Calculated properties

## Zn2SSe [P-4m2], neutral Se-on-S antisite, 32-atom cell, from the pure elements
SevenNet-0 (machine-learned potential) results
defect formation energy: 0.2 eV

## Sc2InAlN4 [Cm, no. 8], Sc_{Al}^{×} center, relative to the pure elements, supercell of 32 atoms
PBE results
defect formation energy: -1.8 eV

## wurtzite magnesium oxide, V_{Mg}^{×} center, +2.25% biaxial (0001) strain, 36-atom supercell, O-rich conditions
MACE-MPA-0 (machine-learned potential) results
remark: doubtful: it relaxed to a cell whose proportions differ from the given one's by over 8%
defect formation energy: 1.7 eV

## Ca2AsH [P4/mmm, no. 123], V_{H}^{×} center, relative to the pure elements, supercell of 32 atoms
PBEsol results
defect formation energy: 1.4 eV

## In3Ga4AlAs8 [Pm], neutral Al-on-Ga antisite (site 4 of 4), 32-atom cell, from the pure elements
PBE results
defect formation energy: -0.3 eV

## Cd2SiGeAs4 [I-4, no. 82], V_{Si}^{×} center, relative to the pure elements, supercell of 32 atoms
PET-OMat-S (machine-learned potential) results
defect formation energy: 2.4 eV

## HZO (HfZrO4) [P-4m2, no. 115], Hf_{i}^{×} center, relative to the pure elements, supercell of 24 atoms
PET-OMat-S (machine-learned potential) results
defect formation energy: 4.0 eV

## AgPdAl2 [Fm-3m, no. 225], V_{Ag}^{×} center, relative to the pure elements, supercell of 32 atoms
PET-MAD-S 1.6 (machine-learned potential) results
defect formation energy: -0.4 eV

## HgZnTe2 [P3m1, no. 156], O_{i}^{×} center, relative to the pure elements, supercell of 36 atoms
PBE results
defect formation energy: -0.6 eV

## In3Ga2P3As2 [Cm, no. 8], V_{In}^{×} center (next to 4 P), relative to the pure elements, supercell of 30 atoms
PET-OMat-S (machine-learned potential) results
defect formation energy: 3.7 eV

## AgSe [F-43m], neutral Se vacancy, 32-atom cell, Ag-rich
PBE+D3(BJ) results
remark: doubtful
defect formation energy: 0.9 eV

## ZrPtSi2 [Pmc2_1, no. 26], V_{Pt}^{×} center, relative to the pure elements, supercell of 32 atoms
PBEsol results
defect formation energy: 2.5 eV

## Nb2Cr2CN [P21/m], neutral Cr vacancy (next to 1 C), 24-atom cell, from the pure elements
r2SCAN+rVV10 results
remark: doubtful: it includes the strain energy of another functional's geometry
defect formation energy: 3.3 eV

## beta-NaFeO2-type magnesium silicon nitride, V_{N}^{×} center (site 2 of 2), relative to the pure elements, supercell of 32 atoms
r2SCAN results
remark: doubtful: it includes the strain energy of another functional's geometry
defect formation energy: 5.9 eV

## Nb2CN [Imm2, no. 44], V_{N}^{×} center, relative to the pure elements, supercell of 32 atoms
PBE results
defect formation energy: 3.2 eV

## In4GaSc3N8 [P3m1, no. 156], In_{Sc}^{×} center (site 2 of 3), relative to the pure elements, supercell of 48 atoms
AM05 results
remark: doubtful: it includes the strain energy of another functional's geometry
defect formation energy: 3.6 eV

## zinc-blende gallium bismuthide [F-43m, no. 216], Bi_{i}^{×} center, Ga-rich limit, 32-atom supercell
PBEsol results
defect formation energy: 1.5 eV

## FeB-type titanium monosilicide, B_{i}^{×} center, Ti-rich limit, 32-atom supercell
PBE results
defect formation energy: 1.4 eV

## Zn2SeTe [P3m1, no. 156], V_{Zn}^{×} center (next to 1 Se and 3 Te), relative to the pure elements, supercell of 36 atoms
PBE results
remark: doubtful
defect formation energy: 2.1 eV

## lithium hydrosulfide (LiHS) [Ama2, no. 40], V_{Li}^{×} center, relative to the pure elements, supercell of 48 atoms
PBEsol results
defect formation energy: 3.7 eV

## Ge2Si5 [R3m, no. 160], V_{Si}^{×} center (site 1 of 10), Ge-rich limit, 42-atom supercell
PET-OMat-S (machine-learned potential) results
defect formation energy: 2.7 eV

## Cs2AgBiF6 [Fm-3m, no. 225], H_{i}^{×} center, relative to the pure elements, supercell of 30 atoms
PBEsol results
defect formation energy: 1.5 eV

## Sc3AlN4 [C2/m], neutral Sc vacancy (site 2 of 3), 48-atom cell, from the pure elements
PBEsol results
defect formation energy: 9.2 eV

## SrAl2B2O7 [R32, no. 155], V_{O}^{×} center (2-fold site), relative to the pure elements, supercell of 36 atoms
MACE-MPA-0 (machine-learned potential) results
defect formation energy: 6.1 eV

## tungsten mononitride (WN) [P6_3mc, no. 186], V_{W}^{×} center, W-rich limit, 36-atom supercell
r2SCAN results
remark: doubtful: it includes the strain energy of another functional's geometry
defect formation energy: 1.7 eV

## Na2LiN3O6 [Cm, no. 8], V_{N}^{×} center (2-fold site), relative to the pure elements, supercell of 24 atoms
PBEsol results
defect formation energy: 1.5 eV

## L10 AuCu [P4/mmm, no. 123], Au_{Cu}^{×} center, Au-rich limit, 32-atom supercell
PBE results
defect formation energy: 0.2 eV

## Mn2SSe [R-3m, no. 166], S_{i}^{×} center, relative to the pure elements, supercell of 28 atoms
MACE-MPA-0 (machine-learned potential) results
defect formation energy: 1.3 eV

## fluorite-type Al2Cu, N_{i}^{×} center, Al-rich limit, 24-atom supercell
MACE-MPA-0 (machine-learned potential) results
defect formation energy: 0.5 eV

## w-boron nitride, H_{i}^{×} center, B-rich limit, 36-atom supercell
PBE results
remark: doubtful: it includes the strain energy of another functional's geometry
defect formation energy: 5.4 eV

## gray antimony (Sb), H_{i}^{×} center, relative to the pure elements, supercell of 32 atoms
SevenNet-0 (machine-learned potential) results
defect formation energy: 0.6 eV

## TaW7N8 [Pm, no. 6], V_{W}^{×} center (site 1 of 7), relative to the pure elements, supercell of 32 atoms
r2SCAN results
defect formation energy: -2.7 eV